Computed values

formula, space group, system, method, remark, result
rhombohedral Ga₄TeSe₂S, "R3m, no. 160", -, DFT-LDA, -, direction-averaged hole mass mh (harmonic mean) 0.300 mₑ; isotropic shear modulus μ (Hill approximation) 19.92 GPa; E_Hill 50.15 GPa; single-crystal elastic constant C11 96.31 GPa; single-crystal elastic constant C12 25.92 GPa
trigonal HfSnSSe₃, "P3m1, no. 156", "(0001) biaxial strain, ε∥ = +2%, ε⊥ = 0", TPSS, -, direction-averaged hole mass mh (harmonic mean) 0.292 mₑ
orthorhombic RbPbI₃ (rubidium lead iodide), "Pnma, no. 62", -, GGA-PBE, doubtful, direction-averaged hole mass mh (harmonic mean) 1.021 mₑ
W₂MoS₃Se₃, -, sheet, GGA-PBEsol, doubtful, direction-averaged hole mass mh (harmonic mean) 0.510 mₑ
hexagonal GaKO₂, "P6₃/mmc, no. 194", -, GGA-PBEsol, -, direction-averaged hole mass mh (harmonic mean) 1.771 mₑ
tetragonal In₂Ga₅N₇, "I4̄m2, no. 119", -, GGA-PBEsol, -, direction-averaged hole mass mh (harmonic mean) 0.250 mₑ
monoclinic ZrSi₅N₈, "Pm, no. 6", -, GFN1-xTB (tight binding), -, direction-averaged hole mass mh (harmonic mean) 2.100 mₑ; isotropic shear modulus μ (Hill approximation) 52.44 GPa; E_Hill 141.2 GPa; isotropic Poisson ratio (VRH) 0.346; vL (polycrystal) 8.108 km/s
rhombohedral Li₇TaO₆, "R3, no. 146", "biaxial ε∥ = +0.5%, (0001) plane", GGA-PBEsol, doubtful: the differences between the cells may be largely numerical noise or rounding, direction-averaged hole mass mh (harmonic mean) 1.162 mₑ